r²SCAN predicts that Ge3Hf3V2 in P6_3/mcm has a DOS at the Fermi level of 0.38 per eV per atom.
r²SCAN predicts that AlFe4Y in F-43m has a DOS at the Fermi level of 1.06 per eV per atom.
r²SCAN predicts that BaAu2Sn2 in I4/mmm has a DOS at the Fermi level of 0.38 per eV per atom.
r²SCAN predicts that Y7SiSe5 in Cmcm has a DOS at the Fermi level of 0.48 per eV per atom.
r²SCAN predicts that ScMgSi in I4/mmm has a DOS at the Fermi level of 0.32 per eV per atom.
r²SCAN gives GaIr4Mn3 in Pmmm a DOS at the Fermi level of 0.47 per eV per atom.
r²SCAN predicts that AlCu2Y4Zn in R-3m has a DOS at the Fermi level of 0.68 per eV per atom.
r²SCAN gives IrLa2Rh3Sb4 in P-4m2 a DOS at the Fermi level of 0.57 per eV per atom.
r²SCAN predicts that Ga2LaScZn2 in P-3m1 has a DOS at the Fermi level of 0.54 per eV per atom.
r²SCAN predicts that Ba2Pt3AuSi4 in P-4m2 has a DOS at the Fermi level of 0.47 per eV per atom.
r²SCAN predicts that CdCu2Nd2 in P4/mbm has a DOS at the Fermi level of 0.87 per eV per atom.
r²SCAN gives Ba3Ga3Zn2 in C2/m a DOS at the Fermi level of 0.52 per eV per atom.
r²SCAN gives Mg3Sn2Sr in C2/m a DOS at the Fermi level of 0.33 per eV per atom.
r²SCAN gives La3Sc in I4/mmm a DOS at the Fermi level of 1.30 per eV per atom.
r²SCAN predicts that WMnRu2 in Fm-3m has a DOS at the Fermi level of 0.24 per eV per atom.
r²SCAN gives Co2B in Pnma a DOS at the Fermi level of 0.83 per eV per atom.
r²SCAN gives IrLiPu in P4/nmm a DOS at the Fermi level of 0.82 per eV per atom.
r²SCAN predicts that MoNb2Ru in P4/mmm has a DOS at the Fermi level of 0.35 per eV per atom.
r²SCAN gives Ga2Ta in I4_1/amd a DOS at the Fermi level of 0.25 per eV per atom.
r²SCAN gives Ir3Sc2Zn in P-3m1 a DOS at the Fermi level of 0.30 per eV per atom.
r²SCAN predicts that Ba8Mg2In in C2/m has a DOS at the Fermi level of 0.69 per eV per atom.
r²SCAN gives Sc4Si4Y in P2_12_12_1 a DOS at the Fermi level of 0.74 per eV per atom.
r²SCAN predicts that YbAu2In4 in P21/m has a DOS at the Fermi level of 0.39 per eV per atom.
r²SCAN predicts that Sc3OsC4 in C2/m has a DOS at the Fermi level of 0.21 per eV per atom.